Ru(0001) + (2×2)-O_hcp at θ = 1/4, reaction Ru(EtCp)2 → C14H17Ru* + H* (by C-H scission, on the surface's metal atoms; Ru(EtCp)2 = bis(ethylcyclopentadienyl)ruthenium) at a full inhibitor layer of (dimethylamino)trimethylsilane (bound by SiMe3(NMe2) → SiC3H9* + C2H6N*; 1.1 per nm²), less one molecule per cell,, slab cell with a surface area of 1.76 nm²
functional: r²SCAN+rVV10
transition-state C–H distance (reacting atoms): 1.65 Å
transition-state H–Ru distance (reacting atoms): 1.73 Å
transition-state C–Ru distance (reacting atoms): 2.11 Å